Computed values

When orthorhombic GeO in #19 is calculated with DFT-HSE06, the volume is 15.8 Å³ per atom.
We ran vdW-DF3-opt2 on rhombohedral La4Ir2I3 (lanthanum iridium iodide) in #166 and found that its density is 7.49 g/cm³, its energy above competing phases is 196 meV/atom and its states at Fermi level is 0.88 per eV per atom.
We ran DFT-PBEsol on rhombohedral Sc5Zr3N8 (scandium zirconium nitride) in #166 and found that its resistivity at 300 K of a square wire 8 nm wide is 27.2 μΩ cm.
When cubic InNb3N4 (indium niobium nitride) in #221 is calculated with DFT-PBEsol, the density is 8.42 g/cm³, the energy above competing phases is 471 meV/atom and the states at Fermi level is 0.60 per eV per atom.
We ran DFT-r2SCAN on the (110) facet of monoclinic Mo6Fe11C5 (molybdenum iron carbide) in #12 and found that its surface energy is 2.74 J/m².
We ran HSE06+D3 on orthorhombic Cu2MgSiSe2S2 in #31 and found that its magnetic moment is 0.00 μB per atom.
We ran DD-r²SCANH with spin-orbit coupling on orthorhombic ScInSe3 (scandium indium selenide) in #36 and found that its excess of the least direct gap over the band gap by DD-r2SCANH is 0.50 eV.
When the (01-12) facet of rhombohedral Sr3NiIrO6 (strontium nickel iridium oxide) in #167 is calculated with DFT-r2SCAN, the surface energy is 1.01 J/m².
When Ca3FeRhO6 in R-3c is calculated with r²SCAN, with HSE06's ε∞, the static dielectric constant is 16.9.
When Hg4Se3S in Pmn21 is calculated with Boltzmann equation in r²SCAN+rVV10, the mean width of the phonons, as a share of their frequency, in r2SCAN with dispersion forces at 300 K is 25.5 %.
We ran DFT-r2SCAN on the (110) facet of monoclinic Y2W2O9 (yttrium tungsten oxide) in #14 and found that its ionization energy is 8.11 eV.
When Zn2V4O9 in C2/m is calculated with r²SCAN+U, the density is 5.13 g/cm³ and the energy above competing phases is 88 meV/atom.
We ran DFT-HSE06 on Cr4SiSe8 in F-43m and found that its computed band gap is 0.76 eV.
When tetragonal KNaO (potassium sodium oxide) in #129 is calculated with DFT-r2SCAN, the density is 2.68 g/cm³, the energy above competing phases is 2 meV/atom and the cohesive energy is 2.86 eV/atom.
We ran the Bethe-Salpeter equation for an X-ray absorption spectrum (on r²SCAN's bands) on monoclinic RbHS3 in #4 (remark: at one of S's 3 sites) and found that its cross-section at the first peak of the S K edge by the Bethe-Salpeter equation is 0.35 Mb.
We ran DFT-r2SCAN on tetragonal Zn2GeSiP4 in #82 and found that its lattice thermal conductivity along a at 300 K by the Boltzmann equation in r2SCAN is 31.05 W/(m K), its lattice thermal conductivity along b at 300 K by the Boltzmann equation in r2SCAN is 31.05 W/(m K), its lattice thermal conductivity along c at 300 K by the Boltzmann equation in r2SCAN is 30.01 W/(m K), its free path beyond which half of the heat is carried at 300 K by the Boltzmann equation in r2SCAN is 621.9 nm, its mean lattice thermal conductivity with one isotope of each element at 300 K by the Boltzmann equation in r2SCAN is 31.92 W/(m K) and its share of the heat-carrying phonons' scattering that is by four-phonon collisions at 300 K by the Boltzmann equation in r2SCAN is 6.0 %.
We ran r²SCAN, with independent particles on cubic Gd3Ni6Si2 (gadolinium nickel silicide) in #229 and found that its film's extinction coefficient k at 365 nm is 2.50 and its film's refractive index n at 365 nm is 2.32.
We ran r²SCAN+rVV10 on trigonal Cd2TeS in #156 and found that its lattice thermal conductivity in its best direction at 300 K by the Boltzmann equation in r2SCAN is 4.05 W/(m K).
We ran DFT-r2SCAN on tetragonal GdCuSb2 (gadolinium copper antimonide) in #129 (remark: the magnetic order is undecided) and found that its largest atomic moment is 7.07 μB, its magnetisation is 0.00 T, its size of the spin polarisation at Fermi level is 0.00 % and its lead of parallel spins over the best other order is -4 meV per magnetic atom.
We ran r²SCAN+rVV10 on Nd3SbO3 in C2/m and found that its volume is 20.8 Å³ per atom.
We ran DFT-r2SCAN on SrAlRuO5 in C2/c and found that its largest atomic moment is 1.41 μB, its magnetisation is 0.00 T and its lead of parallel spins over the best other order is -138 meV per magnetic atom.
We ran PBEsol, with HSE06's band energies on Rb2O2 in Immm and found that its acoustic phonons' share of the electrons' resistance, to the nearest 5% is 0.00 %, its momentum relaxation time of electrons is 8 fs, its electron mobility from full matrix elements, along the best axis is 22 cm²/(V s), its size of the Seebeck coefficient with 10¹⁸ electrons per cm³, by that model is 460 μV/K, its electrons' density-of-states mass on HSE06's bands is 1.17 mₑ and its weighted electron mobility, the mobility times the density-of-states mass to the power 3/2 is 24 cm²/(V s).
When Pd3S2 in R32 is calculated with DFT-r2SCAN, the density is 7.41 g/cm³, the energy above competing phases is 116 meV/atom, the cohesive energy is 3.90 eV/atom and the states at Fermi level is 0.36 per eV per atom.
We ran an independent-particle absorption spectrum (r²SCAN, shifted to HSE06's gap) on wolframite-type ScTaO4 in #13 and found that its computed height of the onset of absorption above the band gap is 0.06 eV, its birefringence at 589 nm is 0.087 and its refractive index at 589 nm is 2.13.
When rhombohedral LaThCo4 intermetallic in #160 is calculated with DFT-r2SCAN, the bulk modulus is 93 GPa.
We ran DFT-r2SCAN on trigonal Fe5Ir intermetallic in #164 and found that its magnetic moment is 2.44 μB per atom.
We ran the Boltzmann equation for a metal (r²SCAN, scaled by Ziman's formula, with PBEsol's spin-orbit correction) on tetragonal Ti2TaSi2 (titanium tantalum silicide) in #127 and found that its phonon-limited resistivity at 77 K by Ziman's formula in r2SCAN, with any correction for spin-orbit coupling is 1.80 μΩ cm.
When rhombohedral CdSn2As2 (cadmium tin arsenide) in #166 is calculated with r²SCAN+rVV10, the shear modulus is 27 GPa and the Young's modulus is 70 GPa.
When monoclinic Mg2Sn2AsP3 in #5 is calculated with r²SCAN+rVV10, the lattice thermal conductivity in its best direction at 300 K by the Boltzmann equation in r2SCAN is 16.09 W/(m K).
We ran DD-r²SCANH with spin-orbit coupling on rhombohedral HgGa2Se2 (mercury gallium selenide) in #166 and found that its computed band gap is 2.17 eV.
We ran DFT-HSE06 on rhombohedral CdSnO3 and found that its volume is 13.0 Å³ per atom.
We ran r²SCAN+rVV10 on calcium-ferrite-type CaGa2O4 in #62 and found that its static dielectric constant is 14.1. Experimentally, CaGa2O4 (phase not stated) has a static permittivity of 10.6 (ceramic, microwave frequency, sintered at 1275 C).